First-principles data

With r2SCAN+rVV10, we obtain for C16H17NO2 [P-1] an electron DOS mass m_de of 7.1 m₀, a conduction-band effective DOS at 300 K of 4.7e+20 cm^-3, a CB1–CB2 separation of 0.20 eV, a hole effective mass of 35 m₀, a valence-band density-of-states effective mass of 13 m₀ and a valence band effective density of states N_v at 300 K of 1.1e+21 cm^-3.

Calculations on Al2SiO [I-42d] with r2SCAN meta-GGA yield a resistivity–mean free path product along the worst axis of 172 ×10⁻¹⁶ Ω m².

Calculations on Bi3Y4As [Cmmm] with r2SCAN+rVV10 yield an interband ε_2 averaged over 800–2500 nm of 9.2.

Calculations on NiBr2F8 [P-1] with HSE06 hybrid DFT yield a theoretical energy band gap of 4.5 eV.